{"formula": "NiPdAs (nickel palladium arsenide)", "sg": "P6̄2m", "case": "r2SCAN-optimized geometry", "xc": "HSE06 + Boltzmann transport with a constant mean free path", "remark": "the same calculation in r2SCAN missed its lab check", "apparent carrier density from the size of the mean Hall coefficient at 295 K [×10²² cm⁻³]": 20.4, "Hall mobility at 295 K per nm of mean free path [cm²/(V s)]": 0.215}
{"formula": "the reaction AlH3Cl* → AlH3* + Cl* on Al/Ir-terminated IrAl(110)", "xc": "optB88-vdW//rev-vdW-DF2", "remark": "the same calculation in rev-vdW-DF2 missed its lab check; a bond is so stretched that an adsorbate may be little more than its pieces", "activation barrier from the adsorbed reactant [eV]": 0.77}
{"formula": "gaseous PH2(OiPr)", "case": "name: isopropoxyphosphine", "xc": "ωB97M-V without VV10//ωB97X-D3(BJ)", "dipole moment [D]": 1.95}
{"formula": "gadolinium-doped wurtzite AlN (16.7% of cation sites)", "case": "(0001) film, +1% biaxial strain, Al₄₀Gd₈N₄₈ SQS cell, homogeneous polarization switching via the h-BN-like structure", "xc": "DFT-LDA", "remark": "the same calculation in r2SCAN+rVV10 missed its lab check; real films switch at far lower fields", "intrinsic coercive field from the path's steepest slope (forward) [MV/cm]": 29.1, "intrinsic coercive field from the path's steepest slope (backward) [MV/cm]": 28.6}
{"formula": "MgO", "sg": "Fm-3m", "case": "In on Mg's site, charge +1, no free-carrier scattering, 1e20 defects/cm³", "xc": "r²SCAN + T-matrix and Boltzmann transport", "remark": "this method missed its lab check on dopants that give free carriers", "lattice thermal conductivity at 300 K (with only the defect's mass change) [W/(m K)]": 43.7}
{"formula": "interstitial N₂ in low-density a-InGaZnO₄ (4.75 g/cm³)", "case": "E_F = E_CBM, with respect to N₂(g), site bordering a void, geometry at charge 0: N₂ molecule, both N atoms without metal bonds", "xc": "HISS", "remark": "a learned potential made the glass; not checked against measurements; without dispersion; one site in one model", "formation energy (charge 0) [eV]": -0.05}
{"formula": "amorphous Si3N4 with 4.3 NH2 and 4.3 NH per nm²", "case": "reaction N-H* + HfCl4 → N-HfCl3* + HCl at a full inhibitor layer of trichloro(propyl)silane (bound by Si(nPr)Cl3 + H* → SiC3H7Cl2* + HCl; 2.6 per nm²), 1.16 nm² cell", "xc": "rev-vdW-DF2//r²SCAN+rVV10", "remark": "not checked against measurements; its edge-sharing tetrahedra may be unusually reactive; one patch of a glass that a learned potential made; the slab has a lower form", "reaction energy (from the separated reactants to the adsorbed products) [eV]": 0.67, "reaction energy (from the separated reactants to the separated products) [eV]": 0.90}
{"formula": "Ga-Zn-O in the amorphous phase (Ga:Zn at. ratio 1:1)", "case": "O atom (bonded to 2 Ga and 2 Zn; 2.79 Å from the defect) at an O vacancy holding one H (charge -1; as H on metal; the missing O was bonded to 3 Ga; nearest metals Ga at 1.8 Å, Ga at 1.9 Å, Ga at 2.3 Å, Zn at 3.1 Å and Zn at 3.2 Å)", "xc": "HSE06 on r²SCAN geometries", "remark": "such values missed their lab check; a learned potential made the glass; metals trap two of the electrons, and in HSE06 such forms are almost never as stable as charge +1", "quadrupole coupling C_Q of ¹⁷O [MHz]": -2.53}
{"formula": "amorphous oxide with a metal composition of In:Ga:Zn = 2:1:1", "case": "O atom (bonded to 3 In and 1 Ga; 2.50 Å from the defect) at interstitial H (charge +1; as a hydroxyl; nearest metals In at 2.6 Å, In at 2.8 Å, Ga at 2.8 Å, In at 2.9 Å and Ga at 3.1 Å)", "xc": "r²SCAN", "remark": "such values missed their lab check; a learned potential made the glass", "quadrupole coupling C_Q of ¹⁷O [MHz]": 2.50, "field-gradient asymmetry η": 0.71}
{"formula": "β-phase ZrF₄(100) with a single added ZrF₄ unit", "case": "reaction Zr* + 4 F* + 2 SiCl4(g) → ZrF2Cl2(g) + 2 SiFCl3(g) at the added Zr atom (originally bonded to 6 F), 1.54 nm² surface cell", "xc": "rev-vdW-DF2//r²SCAN+rVV10", "remark": "r2SCAN+rVV10 missed its lab check on which materials etch", "overall reaction energy per atom removed [eV]": 0.84}
{"formula": "N on O's site in amorphous Ga-Zn oxide (Ga:Zn = 1:2)", "case": "at an O site originally bonded to Ga at 1.89 Å, Zn at 1.96 Å, Zn at 2.01 Å, Zn at 2.02 Å", "xc": "HSE", "remark": "a learned potential made the glass; not checked against measurements, and a related check on crystals missed; one site in one model", "transition level above valence band (+1/-1) [eV]": 1.95}
{"formula": "gaseous ZrHCl3⁻", "case": "doublet, anion of: trichlorohydridozirconium", "xc": "ωB97X-D3(BJ)", "largest Cl-Zr-H angle [degrees]": 123}
{"formula": "2H-tungsten disulfide", "case": "Be substitutional on W", "xc": "r²SCAN+rVV10 with HSE06 band edges", "remark": "a lower state may be missing", "lowest stable charge [e]": -2}
{"formula": "amorphous SiO2 with 4.1 OH per nm²", "case": "reaction O-H* + Ru(EtCp)(NC4H4) → O-Ru(EtCp)* + pyrrole (Ru(EtCp)(NC4H4) = (ethylcyclopentadienyl)(pyrrolyl)ruthenium) at a full inhibitor layer of acetic acid (bound by AcOH + OH* → C2H3O2* + H2O; 3.4 per nm²), 1.45 nm² cell, gas at 10 Pa", "xc": "transition-state theory on HSE06-D3(BJ)//r²SCAN+rVV10", "remark": "not checked against measurements; from a constrained structure, not a true saddle; one patch of a glass that a learned potential made; the separated products may be too high; the slab has a lower form; with estimated vibrations", "log10 of the net rate per site in s⁻¹, ignoring competing reactions (150 °C)": -25.0, "log10 of the net rate per site in s⁻¹, ignoring competing reactions (250 °C)": -20.7, "log10 of the net rate per site in s⁻¹, ignoring competing reactions (350 °C)": -17.7}
{"formula": "fragmentation of gas-phase Si₂H₅(NiPr₂)⁺ to SiH₃⁺ and neutral SiH₂(NiPr₂)", "case": "parent molecule: (diisopropylamino)disilane", "xc": "ωB97M-V//ωB97X-D3(BJ)", "remark": "not checked against measurements", "dissociation energy at 0 K [eV]": 3.66}
{"formula": "reaction MoCp(CO)2* → MoCp(CO)* + CO* on Mo(111)", "xc": "harmonic transition-state theory on optB88-vdW//rev-vdW-DF2", "remark": "the same calculation in rev-vdW-DF2 missed its lab check on barriers; the saddle has no imaginary mode on a rigid slab", "log10 of the forward rate constant in s⁻¹ (200 °C)": 10.7, "log10 of the forward rate constant in s⁻¹ (300 °C)": 11.3, "log10 of the forward rate constant in s⁻¹ (400 °C)": 11.6, "log10 of the backward rate constant in s⁻¹ (300 °C, per site at unit coverages)": 8.7}
{"formula": "zinc-blende GeSi", "sg": "F-43m", "case": "Al on Si's site, ordered model, charge -1, no free-carrier scattering, 1e20 defects/cm³, 300 K, relaxation-time approximation", "xc": "HSE06 (partly with r²SCAN force constants) + T-matrix and Boltzmann transport", "remark": "the same calculation in r2SCAN missed its lab check on dopants that give free carriers; the change in the bonds probably reaches beyond the atoms calculated; the real, disordered material conducts heat much less well", "phonon frequency (below which 50% of the heat is carried) [THz]": 1.9, "phonon mean free path (below which 50% of the heat is carried) [nm]": 980}
{"formula": "Os", "sg": "P63/mmc", "case": "free-standing 1.08 nm thick (0001) film, 5 atomic layers, 300 K, current along [11-20]", "xc": "r²SCAN", "remark": "not checked against measurements", "ballistic conductance per width [G₀/nm]": 21.9, "ballistic conductance per cross-sectional area [×10¹⁵ S/m²]": 1.57, "ratio to the bulk's ballistic conductance per area": 1.34, "ratio to the bulk's conductivity (at the same constant relaxation time)": 1.08}
{"formula": "amorphous Ta2O5 with 4.7 OH per nm²", "case": "tricarbonyl(trimethylenemethane)ruthenium adsorbed on a full inhibitor layer of bis(dimethylamino)dimethylsilane (bound by SiMe2(NMe2)2 + H* → SiC4H12N* + C2H7N; 3.1 per nm²), less one molecule per cell,, 1.27 nm² cell, gas at 10 Pa", "xc": "transition-state theory on ωB97M-V//r²SCAN+rVV10", "remark": "not checked against measurements; one patch of a glass that a learned potential made; the slab has a lower form; with estimated vibrations", "log10 of the equilibrium fractional coverage by the intact molecule, ignoring reactions (250 °C)": -9.1}
{"formula": "aqueous reaction between the OH⁻ anion and SiH(SiH₃)₂-H (a cluster analogue of silicon) that breaks the Si–H bond", "case": "4 additional explicit water molecules, 1 M etchant, associative mechanism", "xc": "LC-ωPBE-D3(BJ)/SMD//B3LYP-D4", "remark": "this method missed its lab check; in ωB97M-V/SMD it lies below a neighboring minimum, so is no barrier from that side", "Gibbs energy of the third transition state relative to the separated reactants (H transfer, 25 °C) [kJ/mol]": 60.5}
{"formula": "SiH₃ adsorbed at the fluorinated (1̄11) face of monoclinic HfO₂, 18.3 F per square nanometre", "case": "non-dissociative adsorption, θ = 0.76 nm⁻²", "xc": "rev-vdW-DF2//r²SCAN+rVV10", "remark": "not checked against measurements; the surface is metastable, as it has a lower form; a bond of the surface opens", "adsorption energy (negative if bound) [eV]": -1.00}
{"formula": "AlN(10-10), with one F on each top Al and one H on each top N, after replacing 6.5 N per nm² by 3 F each", "case": "0.93 nm² surface cell", "xc": "RPBE//r²SCAN+rVV10", "remark": "a rebuilt layer, which a real surface needn't reach", "shift of the vacuum level from the unmodified surface (against the potential deep in the slab) [eV]": -0.58}
{"formula": "Ta(CH₃)₃Cl₂* + AlCl₂* → Ta(CH₃)₃Cl* + AlCl₃* step on the (110) surface of Al₃Ta with Al termination", "xc": "harmonic transition-state theory on rev-vdW-DF2", "remark": "this method missed its lab check on barriers; an adsorbed state has a lower form, perhaps behind a barrier; the barrier may be too low, as DFT didn't follow the whole path; no saddle, as the path falls straight to the products", "log10 of the forward rate constant in s⁻¹ (200 °C, per site at unit coverages)": 6.7, "log10 of the forward rate constant in s⁻¹ (300 °C, per site at unit coverages)": 7.3, "log10 of the forward rate constant in s⁻¹ (400 °C, per site at unit coverages)": 7.7}
{"formula": "GaEt3 adsorbed on hydroxylated bixbyite In2O3(111), with 3.4 bridging OH per nm²", "case": "coverage 0.56 per nm², intact", "xc": "RPBE-D3//r²SCAN+rVV10", "remark": "not checked against measurements; at best metastable, as a reacted form is lower in r2SCAN+rVV10", "adsorption energy (negative if bound) [eV]": -1.11}
{"formula": "surface reaction MoO₂N(ads) → MoON(ads) + O(ads) on the Mo/N-terminated (001) plane of β-Mo₂N", "xc": "RPBE//rev-vdW-DF2", "activation barrier from the adsorbed reactant [eV]": 1.27}
{"formula": "gaseous YMe3", "case": "name: trimethylyttrium", "xc": "binary-encounter-Bethe (BEB) theory on Hartree-Fock orbitals with an ωB97M-V threshold", "remark": "not checked against measurements; Hartree-Fock's electronic state may differ from DFT's", "total electron-impact ionization cross section at 70 eV [Å²]": 15.1, "total electron-impact ionization cross section at 100 eV [Å²]": 14.4, "total electron-impact ionization cross section at 200 eV [Å²]": 11.1, "total electron-impact ionization cross section at 500 eV [Å²]": 6.35, "total electron-impact ionization cross section at 1000 eV [Å²]": 3.81}
{"formula": "Al(CH₃)₂Cl on Rh(111)", "xc": "rev-vdW-DF2", "remark": "this method missed its lab check; some starts fell apart, so it may be short-lived", "adsorption energy (negative if bound) [eV]": -1.97, "formation energy (against Al(s), CH4(g), HCl(g) and H2(g)) [eV]": -1.83}
{"formula": "Pt4/Cu(111)", "case": "without surface reaction", "xc": "GGA-PBEsol", "remark": "the same calculation in r2SCAN+rVV10 missed its lab check; a larger cell may hold a lower, longer shape; the heaped form may be barely stable, or a saddle", "energy of the heaped or upright form less the flat-lying form [eV]": 1.15}
{"formula": "gas-phase reaction Ti(NMe2)4(PH3) → Ti(NMe2)4 + PH3", "xc": "PBE0-D3(BJ)", "remark": "a ligand is only loosely held", "Ti-P distance to the leaving ligand in the reactant [Å]": 3.994, "total Wiberg-Mayer bond order to the leaving ligand": 0.00, "Bader charge on the leaving ligand in the reactant [e]": 0.00, "electronic dissociation energy to unrelaxed fragments [kJ/mol]": 22}
{"formula": "amorphous Al₂O₃ surface with an OH density of 7.2 nm⁻²", "case": "inhibitor layer of benzotriazole (bound by benzotriazole + OH* → C6H4N3* + H2O), 1.11 nm² supercell", "xc": "ωB97M-V//r²SCAN+rVV10", "remark": "r2SCAN+rVV10 missed its lab check on layers' densities and losses; one patch of a glass that a learned potential made; the slab has a lower form", "reaction energy per added molecule (from 0 to 0.9 per nm²) [eV]": -0.70, "reaction energy per added molecule (from 0.9 to 1.8 per nm²) [eV]": -0.43, "reaction energy per added molecule (from 1.8 to 2.7 per nm²) [eV]": -0.74, "reaction energy per added molecule (from 2.7 to 3.6 per nm²) [eV]": -0.28, "reaction energy per added molecule (from 3.6 to 4.5 per nm²) [eV]": 0.62}
{"formula": "amorphous oxide with a metal composition of In:Ga:Zn = 5:1:6", "case": "O atom (neighbours Zn at 2.07 Å (which has 5 O), In at 2.12 Å (5 O), Zn at 2.13 Å (4 O), In at 2.19 Å (5 O); 2.44 Å from the defect) at an O vacancy holding one H (charge +1; as H on metal; the missing O was bonded to 1 In and 3 Zn; nearest metals Zn at 1.8 Å, In at 2.1 Å, Zn at 2.4 Å, Zn at 2.4 Å and In at 3.6 Å)", "xc": "r²SCAN ΔSCF", "remark": "not checked against measurements; a learned potential made the glass; without the cell's charged background, about 0.2 eV higher per unit of positive charge", "core-level O 1s binding-energy shift (relative to its element's mean in the defect-free film) [eV]": 0.04}
{"formula": "otherwise H-covered Si(001)-(2×1) with SB steps (rebonded)", "case": "reaction AsH2C(CH3)3(g) → AsHC(CH3)3* + H* (dissociative adsorption) at the two atoms of the upper terrace's last dimer (bare Si and bare Si), 4.73 nm² surface cell", "xc": "r²SCAN+rVV10", "remark": "not checked against measurements", "adsorption energy before reaction (negative if bound) [eV]": -1.18, "reaction energy (from the separated reactants to the product) [eV]": -2.59}